DFT results

CeSe4Cl6 (P-1) / r2SCAN+rVV10 / principal component of the electric field gradient at the cerium site -8.13 ×10²¹ V/m² / Ce-site field-gradient asymmetry parameter 0.20
potassium tetrahydrogallate (Pnma) / r²SCAN / effective mass of holes in the a direction 1.6 m_e / m_h* (∥ b) 1.8 m_e / hole mass parallel to the c-axis 2.2 m_e
C10H9ClO3 (P-1) / r2SCAN+rVV10 / shear modulus μ 6.0 GPa / Young modulus 16.0 GPa / Poisson's ratio (μ) 0.32 / density 1.60 g/cm^3 / K 13.3 GPa / universal anisotropy index (5G_V/G_R + K_V/K_R − 6) 5.6
C13H9IN2O2 (P-1) / r2SCAN+rVV10 / average Bader volume per C atom 10.6 Å3 / average Bader volume per H atom 6.3 Å3 / average Bader volume per O atom 16.8 Å3 / average Bader volume per N atom 11.5 Å3 / average Bader volume per I atom 44.9 Å3